formula & space group & case & method & remark & result \\
\hline
cubic Ti$_2$C & - & -3% equibiaxial strain in (001) & SevenNet-0 (machine-learned potential) & - & strain energy 14.15 meV/atom; mean biaxial stress (tension positive) -5.800 GPa \\
Cu$_7$Zn & P2/m, monoclinic & -3% axial strain in the [100] direction & DFT-PBEsol & doubtful & strain energy 5.222 meV/atom \\
ordered Al$_{0.125}$In$_{0.125}$Ga$_{0.75}$P$_{0.25}$As$_{0.75}$ & Cm, monoclinic & applied [100]–[010] shear of +1.5% & GFN1-xTB (tight binding) & - & strain energy 0.459 meV/atom; σ$_{shear}$ 0.445 GPa \\
ZrTi5N6 & C2/m & -1.2% uniaxial strain along [010] & PET-OMAD-S (machine-learned potential) & - & strain energy 1.567 meV/atom; axial stress under uniaxial loading (tensile positive) -4.284 GPa \\
2H-WSe$_2$ & - & +1% biaxial strain in (0001), no Poisson relaxation & SevenNet-l3i5+D3(BJ) (machine-learned potential) & - & strain energy 2.823 meV/atom; mean biaxial stress (tension positive) 2.219 GPa \\
Al & Fm-3m, cubic & +2% equibiaxial strain in (001) & DFT-PBE & doubtful & strain energy 7.328 meV/atom \\
Ruddlesden-Popper Sr2ZrO4 & I4/mmm & -4.5% biaxial strain in the (001) plane, other dimensions held & rigid-ion Morse (force field) & - & strain energy 83.10 meV/atom; mean biaxial stress (tension positive) -21.56 GPa \\
CsLaS$_2$ & R-3m, rhombohedral & applied [0001]–[1-100] shear of +1.5% & PET-MAD-S 1.6 (machine-learned potential) & - & strain energy 0.532 meV/atom; σ$_{shear}$ 0.349 GPa \\
rutile TiO$_2$ & P4$_2$/mnm, tetragonal & -3% equibiaxial strain in (001) & Buckingham (force field) & - & strain energy 27.65 meV/atom; mean biaxial stress (tension positive) -15.24 GPa \\
ordered HgTe$_{0.25}$Se$_{0.75}$ & P-43m, cubic & +3% biaxial strain in (001), no Poisson relaxation & PET-OMat-S (machine-learned potential) & - & strain energy 13.78 meV/atom; mean biaxial stress (tension positive) 2.133 GPa \\
Bi2FeAlO6 & R3 & +2.25% uniaxial strain along [0001], other dimensions held & MACE-MPA-0 (machine-learned potential) & not the ground state & strain energy 3.075 meV/atom; axial stress under uniaxial loading (tensile positive) 3.434 GPa \\
BaPb$_2$Sn$_3$O$_9$ & P4/mmm, tetragonal & +4.5% axial strain in the [110] direction & DFT-PBEsol & - & strain energy 17.61 meV/atom; axial stress under uniaxial loading (tensile positive) 9.298 GPa \\